Computed values

h-boron nitride, Si-O pair (Si_B–O_N), at the measured lattice, charge -1, spin 1/2, about C1 symmetry, nucleus: B with 3 N at 1.43 to 1.46 Å, 2.98 Å from the atom with the most spin by DD-PBE0 on HSE06 geometries (remark: this charge is never the stable one) → isotropic ¹¹B hyperfine coupling a 0.91 MHz, axial ¹¹B hyperfine coupling b (A∥ = a + 2b) 2.05 MHz, quadrupole coupling eQVzz/h of ¹¹B 3.64 MHz, net spin on the atom (in its Voronoi cell) 0.048 electrons